First-principles data

Within PET-OMat-S (machine-learned potential), Ta3W2 (space group I4/mmm) is found to have a V/N of 17.3 Å³/atom. Within HISS+SOC, Ga3AsSb2 (space group P3m1) (at 6 GPa) (remark: doubtful) is found to have a calculated band gap Eg of 0.36 eV. Within r2SCAN, RbNa2LaI6 (space group R3) (remark: without LO-TO splitting) is found to have a highest optical phonon frequency at Γ of 149 cm⁻¹. CaSr3SO3 (space group Amm2) was studied in PBEsol (remark: doubtful: the cell and its end members may not have kept one structure), where its mixing enthalpy with respect to Cmmm Sr3CaO4 and Cmmm Sr3CaS4 equals 114.5 meV/atom. Ba4AsCl5 (space group Immm) was studied in PBEsol, where its bulk elastic modulus equals 27 GPa. Ga2Au2ScSr (space group P-3m1) was studied in HISS, where its min. optical phonon freq. at Γ (imag. as negative) equals 63.55 cm⁻¹. MoAgLiO4 (space group I-4) was studied in LDA, where its V/N equals 14.5 Å³/atom. SrLaIr4Ge4 (space group Cmmm) was studied in PBEsol, where its bulk elastic modulus equals 133 GPa.